Computed values

crystal & method & remark & Em(Al_Mo–V_Mo) along [15̄0] [eV] & Al interstitial/interstitialcy migration energy, [001] direction [eV] \\
\hline
aluminum diffusion along the [001]-tilt Σ13 (510) symmetric grain boundary in bcc Mo & DFT (PBEsol) & the same calculation in r2SCAN missed its lab check & 3.15 & 1.77 \\